OH-terminated SiO2(101) (α-cristobalite, single silanols, 4.9 OH nm⁻²), etch step (*O)2SiCl2 + Cl2(g) → (*O)SiCl3 + *OCl (Cl2 breaking the Si-O back bond; once the site has reacted with 1 HCl), 1.63 nm² supercell by HSE06-D3(BJ)//r²SCAN+rVV10 (remark: not checked against measurements) -> E_ads = E(surface + reactant) − E(surface) − E(reactant) -0.35 eV, energy change on forming the product from the separated reactants 1.28 eV
bare Si(111), with adatoms and rest atoms (2×2), etch step PF3(g) → F (on 1 Si) + PF2 (on 1 Si), with the surface's Si-Si and Si-Si parted, and Si-Si formed (PF3 breaking its P-F bond), 1.54 nm² cell by RPBE//r²SCAN+rVV10 (remark: not checked against measurements) -> E_ads of the reactant prior to reaction (more negative = stronger binding) 0.09 eV, energy of the product relative to the separated reactants -1.20 eV, E_product − E_reactants for the same dissociation (reactants separated, product the lowest in energy found and possibly bonded otherwise than written) -1.48 eV